Computed values

[r²SCAN] w-InN, sulfur atom occupying a nitrogen lattice site (SN): nearest-neighbour distance dNN of S (neighbour: In), charge +1 = 2.47 Å, Δr(S) from the lattice site, q = +1 = 0.03 Å